Computed values

When the (112̄0) surface of platinum silicide Pt₂Si₃ [P6₃/mmc] (film thickness 7.9 Å) is calculated with DFT (PBE), the mean distance to the nearest neighbour is 2.400 Å, the distance between the film's outermost nuclei is 5.926 Å and the shortest distance between two atoms is 2.348 Å.

We ran DFT-LDA on the (001) surface of VSi2 [Fddd] (10.4 Å film) and found that its mean distance to the nearest neighbour is 2.428 Å, its distance between the film's outermost nuclei is 8.463 Å and its shortest distance between two atoms is 2.376 Å.

We ran DFT (PBE) on the (100) ordered Hf₀.₅Ti₀.₅N surface [P4/nmm] (film thickness 4.7 Å) and found that its mean distance to the nearest neighbour is 2.082 Å, its distance between the film's outermost nuclei is 3.071 Å and its shortest distance between two atoms is 1.980 Å.

When the (010) ordered In₀.₇₅Ga₀.₂₅P surface [Cm] (film thickness 8.2 Å) is calculated with DFT (r2SCAN), the mean distance to the nearest neighbour is 2.438 Å, the distance between the film's outermost nuclei is 6.829 Å and the shortest distance between two atoms is 2.323 Å.

When the (0001) surface of WMo3 [R-3m] (5.5 Å film) is calculated with DFT (PBE), the mean distance to the nearest neighbour is 2.535 Å, the distance between the film's outermost nuclei is 3.970 Å and the shortest distance between two atoms is 2.516 Å.

We ran DFT (PBE) on the (112̄0) ilmenite KSbO₃ surface (film thickness 8.2 Å) and found that its mean distance to the nearest neighbour is 2.108 Å, its distance between the film's outermost nuclei is 8.136 Å and its shortest distance between two atoms is 1.868 Å.

When the (001) MnP-type PtSi surface (film thickness 9.0 Å) is calculated with DFT (PBE), the mean distance to the nearest neighbour is 2.414 Å, the distance between the film's outermost nuclei is 7.991 Å and the shortest distance between two atoms is 2.387 Å.

We ran PBE+D3(BJ) on an ultrathin sheet of platinum sulfide PtS₂ [P3̄m1] (N = 5 layers) and found that its mean distance to the nearest neighbour is 2.390 Å, its height between the outermost atoms is 21.30 Å and its mean spacing of the layers is 4.715 Å.

When the Fe-Co-Ni compound Fe₂CoNi [P4/mmm] is calculated with DFT (PBEsol) (remark: doubtful: the cell's symmetry or starting geometry may have kept it from a lower structure), the mean distance to the nearest neighbour is 2.427 Å and the shortest distance between two atoms is 2.425 Å.

We ran DFT (PBEsol) on the (001) surface of Pd-Sn compound PdSn [Pnma] (film thickness 6.3 Å) and found that its mean distance to the nearest neighbour is 2.648 Å, its distance between the film's outermost nuclei is 4.917 Å and its shortest distance between two atoms is 2.626 Å.

We ran DFT (PBEsol) on the (001) surface of titanium molybdenum silicide TiMoSi₄ [P2/c] (film thickness 8.9 Å) and found that its mean distance to the nearest neighbour is 2.463 Å, its distance between the film's outermost nuclei is 7.600 Å and its shortest distance between two atoms is 2.396 Å.

We ran PBE+D3(BJ) on an ultrathin sheet of ordered FeSe₀.₂₅Te₀.₇₅ [Amm2] (N = 2 layers) and found that its mean distance to the nearest neighbour is 2.473 Å, its height between the outermost atoms is 9.978 Å and its mean spacing of the layers is 6.250 Å.

We ran DFT (PBE) on the (101̄1) surface of Ni-Al compound NiAl₄ [R3̄m] (film thickness 4.9 Å) and found that its mean distance to the nearest neighbour is 2.478 Å, its distance between the film's outermost nuclei is 4.165 Å and its shortest distance between two atoms is 2.362 Å.

When the (101̄0) wurtzite GaP surface [P6₃mc] (film thickness 13.5 Å) is calculated with DFT (PBE), the mean distance to the nearest neighbour is 2.348 Å, the distance between the film's outermost nuclei is 11.64 Å and the shortest distance between two atoms is 2.270 Å.

When the (101̄0) surface of Au-Cu-Sn compound Au₂CuSn₃ [P3̄m1] (film thickness 7.4 Å) is calculated with DFT (PBEsol), the mean distance to the nearest neighbour is 2.663 Å, the distance between the film's outermost nuclei is 5.963 Å and the shortest distance between two atoms is 2.599 Å.

We ran DFT (PBE) on the (100) ordered SnS₀.₅Se₀.₅ surface [Pmn2₁] (film thickness 4.1 Å) and found that its mean distance to the nearest neighbour is 2.656 Å, its distance between the film's outermost nuclei is 3.251 Å and its shortest distance between two atoms is 2.607 Å.

We ran DFT (PBE) on the (112̄0) GaAl₃PAs₃ surface [R3m] (film thickness 6.0 Å) and found that its mean distance to the nearest neighbour is 2.427 Å, its distance between the film's outermost nuclei is 4.527 Å and its shortest distance between two atoms is 2.340 Å.

We ran DFT (PBE) on the (010) surface of titanium vanadium oxide TiVO₄ [Cmmm] (film thickness 13.2 Å) and found that its mean distance to the nearest neighbour is 1.877 Å, its distance between the film's outermost nuclei is 12.48 Å and its shortest distance between two atoms is 1.788 Å.

We ran DFT (PBEsol) on the (11-20) surface of ZrRuN2 [R-3m] (4.9 Å film) and found that its mean distance to the nearest neighbour is 2.115 Å, its distance between the film's outermost nuclei is 3.189 Å and its shortest distance between two atoms is 2.083 Å.

We ran DFT (PBE) on the (112̄0) CoNiSi₂As₂ surface [R3m] (film thickness 4.1 Å) and found that its mean distance to the nearest neighbour is 2.273 Å, its distance between the film's outermost nuclei is 3.367 Å and its shortest distance between two atoms is 2.169 Å.

We ran DFT (PBE) on the (11-20) surface of HfZrN2 [P-6m2] (9.5 Å film) and found that its mean distance to the nearest neighbour is 2.185 Å, its distance between the film's outermost nuclei is 7.925 Å and its shortest distance between two atoms is 2.074 Å.

When the (100) surface of rutile (TiO₂) (film thickness 9.3 Å) is calculated with DFT (PBE), the mean distance to the nearest neighbour is 1.857 Å, the distance between the film's outermost nuclei is 8.921 Å and the shortest distance between two atoms is 1.839 Å.

We ran DFT (r2SCAN) on the (100) ordered Sn₀.₅Ge₀.₅O₂ surface [P4̄2₁m] (film thickness 6.9 Å) and found that its mean distance to the nearest neighbour is 1.884 Å, its distance between the film's outermost nuclei is 6.683 Å and its shortest distance between two atoms is 1.801 Å.

We ran DFT (PBEsol) on the (101) surface of Co-Sn compound CoSn₂ [I4/mcm] (film thickness 8.2 Å) and found that its mean distance to the nearest neighbour is 2.578 Å, its distance between the film's outermost nuclei is 6.787 Å and its shortest distance between two atoms is 2.522 Å.

We ran DFT (PBEsol) on the (0001) TaGeSi surface [P3₂12] (film thickness 4.4 Å) and found that its mean distance to the nearest neighbour is 2.547 Å, its distance between the film's outermost nuclei is 2.790 Å and its shortest distance between two atoms is 2.493 Å.

When the (110) L10 FePt surface [P4/mmm] (film thickness 5.7 Å) is calculated with DFT (PBEsol), the mean distance to the nearest neighbour is 2.625 Å, the distance between the film's outermost nuclei is 3.738 Å and the shortest distance between two atoms is 2.613 Å.

We ran DFT (PBE) on a (100)-oriented film of ordered Mg₀.₇₅Zn₀.₂₅O (ca. 8 Å thick, outermost magnesium exchanged for tin) and found that its mean distance to the nearest neighbour is 2.080 Å, its height between the outermost atoms is 8.559 Å and its distance from a replaced site to the nearest atom of the rest of the film is 2.196 Å.

We ran DFT (PBE) on the (100) surface of manganese mercury sulfide Mn₂HgS₃ [Imm2] (film thickness 8.1 Å) and found that its mean distance to the nearest neighbour is 2.393 Å, its distance between the film's outermost nuclei is 6.548 Å and its shortest distance between two atoms is 2.340 Å.

We ran DFT (PBEsol) on the (001) surface of rock-salt InN [Fm-3m] (14.0 Å film) and found that its mean distance to the nearest neighbour is 2.312 Å, its distance between the film's outermost nuclei is 11.60 Å and its shortest distance between two atoms is 2.302 Å.

When the (110) surface of Ru-Co-Pt-Ni compound RuCoPtNi [P4mm] (film thickness 7.4 Å) is calculated with DFT (PBEsol), the mean distance to the nearest neighbour is 2.465 Å, the distance between the film's outermost nuclei is 5.641 Å and the shortest distance between two atoms is 2.419 Å.

When an ultrathin sheet of SnGeBi₄Te₈ [C2/m] (1 monolayer) is calculated with rVV10, the mean distance to the nearest neighbour is 3.098 Å, the height between the outermost atoms is 11.35 Å, the lattice constant a is 4.441 Å and the lattice constant b is 7.705 Å.

When the (112̄0) La₂SbBi surface [R3̄m] (film thickness 9.2 Å) is calculated with DFT (PBEsol), the mean distance to the nearest neighbour is 3.151 Å, the distance between the film's outermost nuclei is 7.068 Å and the shortest distance between two atoms is 3.111 Å.